Relaxed structures from a DFT study of these cases:
- the reaction Hf(CH3COO)2* + Cl* + CH3COOH(g) → Hf(CH3COO)3* + HCl(g) at a top Hf atom (originally bonded to 4 O and 3 Cl) on chlorinated monoclinic HfO2(-111), with 9.2 Cl per nm²
- the reaction Hf(CH3COO)3* + Cl* → Hf vacancy + HfCl(CH3COO)3(g) at a top Hf atom (originally bonded to 4 O and 3 Cl) on chlorinated monoclinic HfO2(-111), with 9.2 Cl per nm²
- the reaction Hf* + 4 Cl* → Hf vacancy + HfCl4(g) at a top Hf atom (originally bonded to 4 O and 3 Cl) on chlorinated monoclinic HfO2(-111), with 9.2 Cl per nm²
- the reaction Hf* + 4 Cl* + 3 CH3COOH(g) → Hf vacancy + HfCl(CH3COO)3(g) + 3 HCl(g) at a top Hf atom (originally bonded to 4 O and 3 Cl) on chlorinated monoclinic HfO2(-111), with 9.2 Cl per nm²
- a top Hf atom (originally bonded to 4 O and 3 Cl) carrying 2 CH3COO (the surface has 2 Cl fewer) on chlorinated monoclinic HfO2(-111), with 9.2 Cl per nm²
- a top Hf atom (originally bonded to 4 O and 3 Cl) carrying 3 CH3COO (the surface has 3 Cl fewer) on chlorinated monoclinic HfO2(-111), with 9.2 Cl per nm²

They can include metastable forms and reference structures, such as a clean host or a free molecule. Learned potentials proposed many of the starting structures, and made any amorphous part.

A slab (C6Cl21H9Hf36O66), relaxed in r2SCAN+rVV10 with the first 42 atoms held:
138
Lattice="11.8704 0 0 -4.9449 11.0328 0 0 0 30" pbc="T T F"
Cl 4.511 2.11 6
Cl -1.092 5.788 6.001
Cl 5.171 9.465 6
Cl -0.351 2.509 6.469
Cl 5.913 6.187 6.468
Cl 0.31 9.863 6.469
Cl 7.944 3.608 6.684
Cl 2.34 7.286 6.684
Cl -3.265 10.963 6.684
Cl 7.888 0.628 6.99
Cl 2.283 4.305 6.99
Cl -3.322 7.982 6.99
O 10.39 0.469 8.192
Hf 9.594 2.335 8.177
O 4.785 4.146 8.191
Hf 3.989 6.012 8.177
O -0.821 7.824 8.192
Hf -1.616 9.69 8.177
Hf 3.752 2.41 8.281
Hf -1.853 6.087 8.281
Hf 4.413 9.765 8.281
O 4.139 0.48 8.472
O -1.466 4.158 8.473
O 4.799 7.835 8.473
Hf 6.124 0.074 8.667
Hf 0.519 3.752 8.666
Hf 6.784 7.429 8.666
O 1.78 2.051 8.759
O 8.045 5.729 8.76
O 2.44 9.406 8.759
Hf 0.452 0.42 8.874
Hf 6.717 4.098 8.874
Hf 1.112 7.775 8.874
O 5.896 2.092 9.122
O 0.29 5.77 9.121
O 6.556 9.447 9.121
O -0.585 2.196 9.509
O 5.681 5.873 9.509
O 0.076 9.551 9.509
O 8.383 2.891 9.671
O 2.777 6.569 9.671
O -2.828 10.246 9.671
O 3.762 2.917 10.403
O -1.833 6.607 10.378
O 4.422 10.288 10.372
O 7.283 7.543 10.729
O 6.611 0.193 10.756
O 1.026 3.866 10.751
O 0.23 0.294 10.982
O 6.494 3.967 10.983
O 0.881 7.644 10.989
Hf 5.421 2.048 11.307
Hf -0.15 5.71 11.29
Hf 6.099 9.376 11.258
O -1.408 4.087 11.433
O 4.847 7.764 11.419
O 4.19 0.408 11.488
Hf -0.268 2.314 11.616
Hf 8.538 3.482 11.647
Hf 5.988 5.996 11.613
Hf 2.917 7.16 11.667
Hf 0.385 9.678 11.661
Hf -2.683 10.833 11.679
O 9.678 1.684 11.834
O 4.071 5.374 11.838
Hf -2.779 7.412 11.949
O -1.542 9.049 11.879
Hf 8.418 0.055 11.953
Hf 2.838 3.752 12.003
O 1.764 1.81 12.298
O 8.03 5.501 12.256
O 2.416 9.18 12.268
O 7.247 1.913 12.492
O 1.638 5.593 12.517
O -3.987 9.271 12.462
O 4.516 2.868 12.93
O -1.121 6.505 12.884
O 5.141 10.152 12.871
O -0.128 2.903 13.633
O 6.171 6.629 13.606
O 8.87 3.592 13.733
O 3.254 7.265 13.743
O 0.507 10.188 13.71
O -2.386 10.928 13.827
O 2.382 3.696 14.124
O -3.196 7.381 14.107
O 3.035 11.028 14.114
Hf 1.556 1.708 14.399
Hf 7.799 5.378 14.36
Hf 2.185 9.015 14.399
O 0.17 0.056 14.5
Hf 7.722 2.037 14.509
O 6.5 3.759 14.469
O 0.819 7.415 14.472
Hf -3.541 9.374 14.519
Hf 2.134 5.702 14.596
O 9.688 1.61 14.839
O 4.142 5.337 14.899
Hf 5.123 10.709 14.918
Hf -1.147 7.073 14.988
Hf 4.516 3.404 15.125
Hf -1.369 3.452 15.116
O -2.192 5.325 15.141
Hf 4.949 7.156 15.141
O -1.611 9.027 15.118
O 3.455 1.64 15.158
O 4.076 8.977 15.213
Hf -0.698 10.804 15.317
O 6.539 8.641 15.766
O 6.75 5.975 16.139
Cl 6.058 1.467 16.24
Cl 0.292 5.141 16.202
O 2.61 6.904 16.326
Cl 0.313 2.12 16.571
Cl 1.228 9.502 16.619
O -3.727 9.794 16.648
Cl 8.678 3.203 16.864
O 5.7 4.171 16.921
C 7.166 9.072 16.872
Cl 3.026 3.803 17.142
C 6.459 5.11 17.116
O 4.56 6.933 17.289
Cl 4.82 10.904 17.333
C 3.307 6.854 17.398
Cl -1.739 7.244 17.399
Cl -1.35 11.001 17.624
C 6.84 8.678 18.25
H 8.044 5.774 18.379
H 5.854 8.252 18.357
C 7.046 5.348 18.459
H 7.62 7.968 18.539
H 1.699 6.273 18.648
C 2.633 6.825 18.714
H 6.965 9.564 18.869
H 7.06 4.413 19.012
H 6.394 6.051 18.981
H 2.393 7.861 18.976
H 3.288 6.405 19.472

A slab (C6Cl21H9Hf36O66), relaxed in r2SCAN+rVV10 with the first 42 atoms held:
138
Lattice="11.8704 0 0 -4.9449 11.0328 0 0 0 30" pbc="T T F"
Cl 4.511 2.11 6
Cl -1.092 5.788 6.001
Cl 5.171 9.465 6
Cl -0.351 2.509 6.469
Cl 5.913 6.187 6.468
Cl 0.31 9.863 6.469
Cl 7.944 3.608 6.684
Cl 2.34 7.286 6.684
Cl -3.265 10.963 6.684
Cl 7.888 0.628 6.99
Cl 2.283 4.305 6.99
Cl -3.322 7.982 6.99
O 10.39 0.469 8.192
Hf 9.594 2.335 8.177
O 4.785 4.146 8.191
Hf 3.989 6.012 8.177
O -0.821 7.824 8.192
Hf -1.616 9.69 8.177
Hf 3.752 2.41 8.281
Hf -1.853 6.087 8.281
Hf 4.413 9.765 8.281
O 4.139 0.48 8.472
O -1.466 4.158 8.473
O 4.799 7.835 8.473
Hf 6.124 0.074 8.667
Hf 0.519 3.752 8.666
Hf 6.784 7.429 8.666
O 1.78 2.051 8.759
O 8.045 5.729 8.76
O 2.44 9.406 8.759
Hf 0.452 0.42 8.874
Hf 6.717 4.098 8.874
Hf 1.112 7.775 8.874
O 5.896 2.092 9.122
O 0.29 5.77 9.121
O 6.556 9.447 9.121
O -0.585 2.196 9.509
O 5.681 5.873 9.509
O 0.076 9.551 9.509
O 8.383 2.891 9.671
O 2.777 6.569 9.671
O -2.828 10.246 9.671
O 3.762 2.917 10.403
O -1.833 6.607 10.378
O 4.422 10.288 10.372
O 7.283 7.543 10.73
O 6.611 0.194 10.756
O 1.026 3.866 10.752
O 0.229 0.294 10.983
O 6.493 3.967 10.983
O 0.881 7.644 10.989
Hf 5.422 2.048 11.307
Hf -0.15 5.71 11.29
Hf 6.099 9.376 11.258
O -1.408 4.087 11.433
O 4.847 7.764 11.419
O 4.19 0.408 11.488
Hf -0.268 2.314 11.616
Hf 8.538 3.482 11.647
Hf 5.988 5.996 11.613
Hf 2.917 7.16 11.667
Hf 0.385 9.677 11.661
Hf -2.683 10.833 11.679
O 9.678 1.684 11.834
O 4.071 5.374 11.838
Hf -2.779 7.412 11.948
O -1.542 9.049 11.879
Hf 8.418 0.056 11.953
Hf 2.838 3.752 12.003
O 1.764 1.81 12.298
O 8.029 5.501 12.256
O 2.416 9.18 12.268
O 7.247 1.913 12.492
O 1.637 5.593 12.518
O -3.987 9.271 12.461
O 4.516 2.868 12.931
O -1.121 6.505 12.884
O 5.141 10.152 12.871
O -0.128 2.903 13.633
O 6.17 6.63 13.606
O 8.87 3.592 13.733
O 3.254 7.265 13.743
O 0.507 10.188 13.71
O -2.386 10.928 13.826
O 2.382 3.696 14.124
O -3.196 7.381 14.107
O 3.035 11.028 14.114
Hf 1.556 1.708 14.399
Hf 7.8 5.378 14.36
Hf 2.185 9.015 14.399
O 0.17 0.056 14.5
Hf 7.722 2.038 14.509
O 6.5 3.759 14.469
O 0.819 7.415 14.472
Hf -3.54 9.374 14.518
Hf 2.134 5.702 14.596
O 9.688 1.61 14.839
O 4.142 5.338 14.899
Hf 5.122 10.709 14.918
Hf -1.147 7.073 14.988
Hf 4.516 3.404 15.124
Hf -1.369 3.452 15.116
O -2.192 5.325 15.141
Hf 4.949 7.156 15.14
O -1.611 9.027 15.118
O 3.455 1.64 15.158
O 4.076 8.977 15.213
Hf -0.698 10.804 15.316
O 6.539 8.641 15.766
O 6.75 5.976 16.139
Cl 6.057 1.467 16.24
Cl 0.292 5.141 16.203
O 2.608 6.903 16.327
Cl 0.314 2.12 16.572
Cl 1.228 9.502 16.618
O -3.727 9.795 16.648
Cl 8.677 3.204 16.864
O 5.699 4.171 16.922
C 7.166 9.072 16.871
Cl 3.026 3.801 17.142
C 6.458 5.111 17.116
O 4.559 6.936 17.29
Cl 4.819 10.905 17.334
C 3.305 6.858 17.399
Cl -1.739 7.244 17.399
Cl -1.348 10.998 17.624
C 6.841 8.679 18.249
H 8.044 5.774 18.379
H 5.853 8.254 18.356
C 7.045 5.348 18.46
H 7.619 7.967 18.538
H 1.714 6.246 18.653
C 2.629 6.832 18.713
H 6.967 9.564 18.869
H 7.058 4.413 19.013
H 6.393 6.052 18.98
H 2.348 7.863 18.953
H 3.294 6.448 19.482

A slab (C6Cl21H9Hf36O66), relaxed in r2SCAN+rVV10 with the first 42 atoms held:
138
Lattice="11.8704 0 0 -4.9449 11.0328 0 0 0 30" pbc="T T F"
Cl 4.511 2.11 6
Cl -1.092 5.788 6.001
Cl 5.171 9.465 6
Cl -0.351 2.509 6.469
Cl 5.913 6.187 6.468
Cl 0.31 9.863 6.469
Cl 7.944 3.608 6.684
Cl 2.34 7.286 6.684
Cl -3.265 10.963 6.684
Cl 7.888 0.628 6.99
Cl 2.283 4.305 6.99
Cl -3.322 7.982 6.99
O 10.39 0.469 8.192
Hf 9.594 2.335 8.177
O 4.785 4.146 8.191
Hf 3.989 6.012 8.177
O -0.821 7.824 8.192
Hf -1.616 9.69 8.177
Hf 3.752 2.41 8.281
Hf -1.853 6.087 8.281
Hf 4.413 9.765 8.281
O 4.139 0.48 8.472
O -1.466 4.158 8.473
O 4.799 7.835 8.473
Hf 6.124 0.074 8.667
Hf 0.519 3.752 8.666
Hf 6.784 7.429 8.666
O 1.78 2.051 8.759
O 8.045 5.729 8.76
O 2.44 9.406 8.759
Hf 0.452 0.42 8.874
Hf 6.717 4.098 8.874
Hf 1.112 7.775 8.874
O 5.896 2.092 9.122
O 0.29 5.77 9.121
O 6.556 9.447 9.121
O -0.585 2.196 9.509
O 5.681 5.873 9.509
O 0.076 9.551 9.509
O 8.383 2.891 9.671
O 2.777 6.569 9.671
O -2.828 10.246 9.671
O 3.754 2.912 10.393
O -1.838 6.595 10.387
O 4.425 10.287 10.393
O 7.287 7.552 10.738
O 6.617 0.197 10.752
O 1.021 3.853 10.756
O 0.234 0.29 10.995
O 6.5 3.97 10.973
O 0.879 7.644 10.98
Hf 5.423 2.054 11.296
Hf -0.164 5.702 11.287
Hf 6.103 9.381 11.285
O 4.848 7.772 11.414
O 4.183 0.417 11.487
O -1.404 4.075 11.462
Hf -0.256 2.307 11.64
Hf 5.987 5.994 11.607
Hf 2.921 7.166 11.646
Hf 0.381 9.673 11.609
Hf 8.536 3.474 11.653
Hf -2.692 10.828 11.698
O 9.68 1.684 11.836
O 4.061 5.388 11.832
O -1.542 9.043 11.854
Hf 8.421 0.066 11.973
Hf 2.838 3.742 12.002
Hf -2.782 7.418 11.969
O 8.023 5.497 12.262
O 2.404 9.183 12.27
O 1.766 1.8 12.354
O 7.247 1.921 12.508
O 1.638 5.598 12.493
O -3.997 9.256 12.528
O 4.562 2.953 12.881
O -1.121 6.477 12.897
O 5.134 10.159 12.913
O 6.15 6.63 13.593
O 0.497 10.221 13.639
O -0.115 2.857 13.67
O 8.853 3.608 13.749
O 3.261 7.276 13.722
O -2.413 10.882 13.801
O 7.93 0.001 14.13
O 2.398 3.705 14.119
O -3.201 7.361 14.099
Hf 7.807 5.395 14.361
O 0.824 7.423 14.444
Hf 2.164 9.022 14.379
Hf 1.571 1.679 14.494
O 6.497 3.771 14.497
Hf 2.127 5.716 14.54
O 0.186 0.029 14.613
Hf 7.702 2.033 14.551
Hf -3.53 9.347 14.616
O 9.668 1.601 14.799
O 3.595 1.642 14.868
O 4.099 5.364 14.979
Hf -1.112 7.044 15.012
O -1.547 8.978 15.022
Hf 5.105 10.696 14.981
Hf -1.396 3.444 15.111
Hf 4.533 3.428 15.087
Hf 4.918 7.181 15.103
Hf -0.69 10.8 15.136
O -2.22 5.341 15.245
O 3.998 8.985 15.22
O 6.381 8.838 15.792
Cl 0.374 5.004 16.101
O 6.683 6.057 16.087
Cl 5.951 1.496 16.297
O 2.53 6.906 16.335
Cl 0.08 2.101 16.65
Cl 1.073 9.583 16.592
O -3.565 8.388 16.667
Cl 8.588 3.205 16.833
C 7.135 8.665 16.896
Cl -2.55 11.02 16.857
O 5.686 4.272 16.976
Cl 3.052 3.454 17.126
C 6.433 5.225 17.111
O 4.507 7.031 17.26
Cl 4.405 10.994 17.312
C 3.256 6.909 17.384
Cl -1.07 7.251 17.481
H 8.066 5.998 18.248
C 6.645 8.946 18.254
C 7.082 5.556 18.407
H 5.608 8.67 18.401
H 6.709 10.034 18.37
C 2.612 6.773 18.71
H 1.633 7.252 18.695
H 2.456 5.702 18.875
H 6.442 6.285 18.909
H 7.145 4.664 19.023
H 7.325 8.483 18.963
H 3.248 7.166 19.498

A slab (C6Cl21H9Hf36O66), relaxed in r2SCAN+rVV10 with the first 42 atoms held:
138
Lattice="11.8704 0 0 -4.9449 11.0328 0 0 0 30" pbc="T T F"
Cl 4.511 2.11 6
Cl -1.092 5.788 6.001
Cl 5.171 9.465 6
Cl -0.351 2.509 6.469
Cl 5.913 6.187 6.468
Cl 0.31 9.863 6.469
Cl 7.944 3.608 6.684
Cl 2.34 7.286 6.684
Cl -3.265 10.963 6.684
Cl 7.888 0.628 6.99
Cl 2.283 4.305 6.99
Cl -3.322 7.982 6.99
O 10.39 0.469 8.192
Hf 9.594 2.335 8.177
O 4.785 4.146 8.191
Hf 3.989 6.012 8.177
O -0.821 7.824 8.192
Hf -1.616 9.69 8.177
Hf 3.752 2.41 8.281
Hf -1.853 6.087 8.281
Hf 4.413 9.765 8.281
O 4.139 0.48 8.472
O -1.466 4.158 8.473
O 4.799 7.835 8.473
Hf 6.124 0.074 8.667
Hf 0.519 3.752 8.666
Hf 6.784 7.429 8.666
O 1.78 2.051 8.759
O 8.045 5.729 8.76
O 2.44 9.406 8.759
Hf 0.452 0.42 8.874
Hf 6.717 4.098 8.874
Hf 1.112 7.775 8.874
O 5.896 2.092 9.122
O 0.29 5.77 9.121
O 6.556 9.447 9.121
O -0.585 2.196 9.509
O 5.681 5.873 9.509
O 0.076 9.551 9.509
O 8.383 2.891 9.671
O 2.777 6.569 9.671
O -2.828 10.246 9.671
O 3.763 2.92 10.405
O -1.838 6.594 10.376
O 4.418 10.277 10.393
O 1.02 3.871 10.748
O 7.283 7.548 10.737
O 6.619 0.187 10.754
O 0.228 0.292 10.984
O 6.49 3.958 10.986
O 0.887 7.645 10.978
Hf 5.431 2.045 11.321
Hf -0.156 5.703 11.272
Hf 6.082 9.389 11.282
O 4.853 7.763 11.431
O 4.19 0.411 11.471
O -1.419 4.086 11.462
Hf -0.271 2.318 11.608
Hf 5.994 5.989 11.609
Hf 0.385 9.665 11.625
Hf 8.517 3.458 11.677
Hf 2.922 7.163 11.668
Hf -2.684 10.839 11.663
O 9.678 1.681 11.821
O -1.545 9.048 11.834
O 4.074 5.379 11.855
Hf 8.408 0.076 11.981
Hf 2.835 3.75 12.004
Hf -2.791 7.413 11.952
O 1.755 1.821 12.305
O 8.026 5.487 12.265
O 2.406 9.168 12.301
O 7.235 1.897 12.543
O 1.646 5.609 12.514
O -3.986 9.268 12.493
O 4.509 2.875 12.928
O -1.102 6.527 12.858
O 5.142 10.171 12.917
O -0.096 2.934 13.616
O 6.166 6.594 13.61
O 0.521 10.252 13.653
O 8.8 3.567 13.759
O 3.303 7.294 13.757
O -2.401 10.933 13.753
O 2.39 3.727 14.131
O -3.231 7.355 14.086
O 3.009 11.012 14.09
Hf 1.521 1.689 14.413
Hf 7.787 5.348 14.381
O 0.865 7.444 14.42
Hf 2.23 9.034 14.423
O 0.186 0.046 14.513
O 6.471 3.711 14.527
Hf -3.539 9.353 14.531
Hf 2.151 5.733 14.583
O 9.719 1.645 14.736
Hf 7.71 1.985 14.668
O -1.554 8.978 14.848
Hf -1.103 7.059 14.91
O -2.157 5.338 15.046
O 4.127 5.369 14.987
Hf 5.118 10.754 14.98
O 3.425 1.645 15.087
Hf 4.48 3.409 15.114
Hf -1.37 3.476 15.055
Hf 4.99 7.155 15.14
Hf -0.737 10.802 15.101
O 4.134 8.986 15.27
O 6.751 8.598 15.819
Cl 0.317 5.177 16.183
O 6.714 5.964 16.152
Cl 5.801 1.496 16.31
O 2.604 6.998 16.34
Cl 0.153 2.16 16.584
Cl 0.872 9.477 16.595
Cl 8.624 3.39 16.794
Cl -2.69 10.621 16.809
Cl 8.488 0.315 16.933
O 6.055 10.354 16.947
O 5.628 4.197 16.969
C 6.604 9.262 16.986
C 6.404 5.123 17.145
Cl 2.973 3.691 17.163
O 4.565 7.078 17.308
Cl -1.775 7.283 17.307
C 3.309 7.003 17.407
H 7.926 8.025 18.095
C 7.068 8.671 18.251
H 7.968 5.842 18.418
C 6.991 5.369 18.49
H 6.234 8.09 18.65
C 2.633 6.93 18.723
H 1.687 7.469 18.686
H 2.413 5.873 18.903
H 7.295 9.477 18.944
H 7.051 4.424 19.023
H 6.307 6.023 19.033
H 3.276 7.303 19.516

A slab (C6Cl21H9Hf36O66), relaxed in r2SCAN+rVV10 with the first 42 atoms held:
138
Lattice="11.8704 0 0 -4.9449 11.0328 0 0 0 30" pbc="T T F"
Cl 4.511 2.11 6
Cl -1.092 5.788 6.001
Cl 5.171 9.465 6
Cl -0.351 2.509 6.469
Cl 5.913 6.187 6.468
Cl 0.31 9.863 6.469
Cl 7.944 3.608 6.684
Cl 2.34 7.286 6.684
Cl -3.265 10.963 6.684
Cl 7.888 0.628 6.99
Cl 2.283 4.305 6.99
Cl -3.322 7.982 6.99
O 10.39 0.469 8.192
Hf 9.594 2.335 8.177
O 4.785 4.146 8.191
Hf 3.989 6.012 8.177
O -0.821 7.824 8.192
Hf -1.616 9.69 8.177
Hf 3.752 2.41 8.281
Hf -1.853 6.087 8.281
Hf 4.413 9.765 8.281
O 4.139 0.48 8.472
O -1.466 4.158 8.473
O 4.799 7.835 8.473
Hf 6.124 0.074 8.667
Hf 0.519 3.752 8.666
Hf 6.784 7.429 8.666
O 1.78 2.051 8.759
O 8.045 5.729 8.76
O 2.44 9.406 8.759
Hf 0.452 0.42 8.874
Hf 6.717 4.098 8.874
Hf 1.112 7.775 8.874
O 5.896 2.092 9.122
O 0.29 5.77 9.121
O 6.556 9.447 9.121
O -0.585 2.196 9.509
O 5.681 5.873 9.509
O 0.076 9.551 9.509
O 8.383 2.891 9.671
O 2.777 6.569 9.671
O -2.828 10.246 9.671
O 3.766 2.933 10.38
O -1.875 6.595 10.398
O 4.448 10.293 10.405
O 6.634 0.195 10.743
O 1.008 3.845 10.732
O 7.28 7.552 10.749
O 0.245 0.291 11.006
O 6.5 3.971 10.975
O 0.881 7.647 10.992
Hf 5.453 2.014 11.251
Hf -0.179 5.703 11.274
Hf 6.107 9.37 11.293
O 4.199 0.403 11.444
O 4.843 7.765 11.401
O -1.421 4.09 11.487
Hf -0.267 2.312 11.625
Hf 5.98 5.977 11.561
Hf 0.389 9.654 11.621
Hf 8.518 3.496 11.711
Hf 2.912 7.166 11.712
Hf -2.671 10.826 11.677
O 4.071 5.367 11.834
O -1.556 9.046 11.825
O 9.674 1.697 11.854
Hf 8.417 0.073 11.973
Hf 2.828 3.762 11.977
Hf -2.789 7.411 12.011
O 1.788 1.847 12.338
O 2.444 9.199 12.266
O 7.924 5.537 12.386
O 1.584 5.559 12.444
O 7.25 1.937 12.499
O -3.967 9.265 12.555
O 4.508 2.797 12.838
O -1.121 6.546 12.893
O 5.154 10.138 12.937
O -0.126 2.796 13.637
O 0.497 10.114 13.613
O 8.866 3.635 13.81
O 3.03 7.248 13.763
O -2.332 10.958 13.773
Cl 5.738 6.742 13.97
O 3.072 11.014 14.122
O 2.701 3.902 14.186
O -3.217 7.344 14.202
Hf 1.474 1.661 14.426
Hf 2.192 9.02 14.407
O 6.468 3.825 14.524
O 0.219 0.084 14.596
Hf 7.648 2.007 14.604
Hf 7.783 5.38 14.594
Hf 1.841 5.752 14.564
Hf -3.412 9.375 14.622
O 9.729 1.581 14.93
Hf 4.588 3.129 14.893
O 0.017 5.101 14.928
O 0.832 7.569 14.855
Hf 5.117 10.686 14.935
Hf -1.13 6.936 15.032
O -1.471 8.957 14.969
O 5.757 1.406 15.101
Hf -1.355 3.551 15.113
Hf -0.647 10.888 15.114
O 3.289 1.656 15.326
O -2.331 5.314 15.536
O 3.833 9.072 15.651
O 1.041 9.974 16.249
Cl 6.718 8.835 16.263
O 2.441 5.755 16.513
O 6.998 5.837 16.471
Cl 0.42 2.551 16.628
Cl 8.301 2.982 16.859
Cl -2.554 10.572 16.901
Cl 4.63 3.68 17.254
O 5.171 6.783 17.274
C 6.26 6.14 17.441
Cl 9.846 0.035 17.491
Cl -0.912 7.197 17.469
C 1.364 10.151 17.494
Hf 4.176 8.564 17.61
C 2.321 6.054 17.743
H 5.141 0.885 17.823
O 2.372 9.627 17.993
O 2.742 7.156 18.177
C 0.498 11.007 18.347
H 0.625 5.023 18.411
H 2.133 4.116 18.545
H -0.405 10.443 18.595
C 1.681 5.098 18.678
H 7.163 4.799 18.796
C 6.724 5.795 18.811
H 7.516 6.504 19.073
H 5.97 0.235 19.261
H 5.922 5.878 19.538
H 1.776 5.446 19.702
Cl 5.156 8.738 19.77

A slab (C6Cl21H9Hf36O66), relaxed in r2SCAN+rVV10 with the first 42 atoms held:
138
Lattice="11.8704 0 0 -4.9449 11.0328 0 0 0 30" pbc="T T F"
Cl 4.511 2.11 6
Cl -1.092 5.788 6.001
Cl 5.171 9.465 6
Cl -0.351 2.509 6.469
Cl 5.913 6.187 6.468
Cl 0.31 9.863 6.469
Cl 7.944 3.608 6.684
Cl 2.34 7.286 6.684
Cl -3.265 10.963 6.684
Cl 7.888 0.628 6.99
Cl 2.283 4.305 6.99
Cl -3.322 7.982 6.99
O 10.39 0.469 8.192
Hf 9.594 2.335 8.177
O 4.785 4.146 8.191
Hf 3.989 6.012 8.177
O -0.821 7.824 8.192
Hf -1.616 9.69 8.177
Hf 3.752 2.41 8.281
Hf -1.853 6.087 8.281
Hf 4.413 9.765 8.281
O 4.139 0.48 8.472
O -1.466 4.158 8.473
O 4.799 7.835 8.473
Hf 6.124 0.074 8.667
Hf 0.519 3.752 8.666
Hf 6.784 7.429 8.666
O 1.78 2.051 8.759
O 8.045 5.729 8.76
O 2.44 9.406 8.759
Hf 0.452 0.42 8.874
Hf 6.717 4.098 8.874
Hf 1.112 7.775 8.874
O 5.896 2.092 9.122
O 0.29 5.77 9.121
O 6.556 9.447 9.121
O -0.585 2.196 9.509
O 5.681 5.873 9.509
O 0.076 9.551 9.509
O 8.383 2.891 9.671
O 2.777 6.569 9.671
O -2.828 10.246 9.671
O 3.767 2.93 10.385
O -1.875 6.596 10.39
O 4.447 10.287 10.41
O 6.636 0.195 10.743
O 1.01 3.85 10.736
O 7.276 7.545 10.75
O 0.246 0.294 11.006
O 6.498 3.964 10.976
O 0.88 7.646 10.992
Hf 5.457 2.011 11.256
Hf -0.187 5.703 11.269
Hf 6.106 9.371 11.297
O 4.198 0.405 11.439
O 4.851 7.761 11.425
O -1.425 4.085 11.478
Hf -0.265 2.313 11.625
Hf 5.978 5.97 11.56
Hf 0.39 9.654 11.621
Hf 8.52 3.483 11.711
Hf 2.913 7.176 11.712
Hf -2.669 10.832 11.672
O 9.677 1.689 11.85
O 4.059 5.371 11.809
O -1.556 9.046 11.827
Hf 8.421 0.062 11.985
Hf 2.838 3.76 11.982
Hf -2.79 7.408 12.004
O 1.788 1.856 12.34
O 2.438 9.201 12.268
O 7.92 5.528 12.381
O 1.584 5.571 12.443
O 7.254 1.923 12.509
O -3.969 9.263 12.54
O 4.519 2.808 12.846
O -1.142 6.521 12.884
O 5.149 10.117 12.949
O -0.12 2.812 13.636
O 0.498 10.142 13.604
O 8.871 3.625 13.811
O 3.04 7.275 13.777
O -2.339 10.971 13.76
Cl 5.678 6.601 14.003
O 3.071 10.987 14.142
O 2.727 3.947 14.206
O -3.231 7.331 14.189
Hf 1.461 1.659 14.43
Hf 2.178 9.029 14.43
Hf 1.819 5.774 14.52
O 0.211 0.099 14.578
Hf 7.653 1.991 14.615
O 6.501 3.79 14.576
Hf 7.8 5.359 14.578
Hf -3.428 9.378 14.595
O 0.779 7.58 14.742
O 9.728 1.566 14.899
Hf 4.597 3.133 14.916
O 0.022 5.109 14.944
Hf -1.153 6.94 15.036
O -1.491 8.965 14.954
Hf 5.105 10.657 14.97
O 5.757 1.391 15.115
Hf -1.346 3.536 15.121
Hf -0.664 10.895 15.089
O 3.284 1.665 15.322
O -2.329 5.284 15.537
O 3.733 9.107 15.815
Cl 6.642 8.774 16.083
O 0.951 9.919 16.233
O 7.08 5.798 16.507
Cl 0.476 2.616 16.629
Cl 8.352 2.865 16.916
Cl 2.445 6.116 16.91
Cl -2.624 10.574 16.886
O 10.278 0.202 17.047
Cl 4.647 3.692 17.259
O 5.345 6.779 17.442
C 6.417 6.092 17.525
Cl -1.003 7.237 17.451
C 1.231 9.992 17.492
Hf 3.854 8.114 17.675
H 5.178 0.833 17.826
O 2.119 9.286 18.001
C 5.44 10.759 18.196
C 0.466 10.935 18.349
O 4.99 9.6 18.499
H -0.475 10.446 18.617
H 7.33 4.708 18.833
C 6.926 5.718 18.87
H 0.283 0.422 19.069
H 7.757 6.394 19.099
H 10.82 1.558 19.171
H 5.969 0.11 19.258
C 11.079 0.504 19.257
H 6.149 5.819 19.623
Cl 3.397 7.302 19.877
H 10.853 0.11 20.243
